First-principles data

Compound & Space group & Functional & Result \\
\hline
tetragonal LaLuSb$_2$ & #123 & DFT-LDA & density of states within about 0.2 eV of the Fermi level 0.131 states/eV per atom \\
Fe3GeN & Cmcm & DFT (r2SCAN) & density of states within about 0.2 eV of the Fermi level 0.611 states/eV per atom; spin polarisation near the Fermi level -47.33 %; largest spin moment on one atom 2.159 μB \\